Calculated properties

Task: estimate the MACE-MPA-0 (machine-learned potential) result for Ti2N (space group P-3m1) (on the lattice of Hf2N).
Answer: lowest optical phonon frequency at Γ (imaginary shown as negative) 129.5 cm^-1